Simulation summary

[r2SCAN meta-GGA] CdTe (F-43m) at a substitutional P doping level of 9.0×10²⁰ cm⁻³ (Te-site dopant fraction x = 6.25%), ordered neutral dopants, undoped-host lattice (r2SCAN+rVV10), site sym. -43m (remark: not checked against measurements): average P nearest-neighbor distance = 2.514 Å, P displacement from the substitutional site = 0.00 Å, mean radius R1 of the replaced atom's first coordination shell in the dopant-free host = 2.822 Å